pseudomorphic Si0.5Ge0.5 on Si(001), Ge atom (bonded to 1 Si at 2.43 Å and 2 Ge at 2.46 to 2.61 Å; 2.0 Å from the defect's centre; 4.9 Å into the Si0.5Ge0.5 from the interface) at a Si vacancy (charge -1; spin moment 1 μB; 3.5 Å into the Si0.5Ge0.5 from the interface) in a stack / PBEsol ΔSCF on HSE06 geometries (remark: atoms' shifts narrowly missed their lab check; one small model of the interface; the mean of any spin-split line; includes a move of the unpaired electrons, which photoemission may not show) / core-level Ge 2p binding-energy shift (relative to the same atom without the defect): -0.39 eV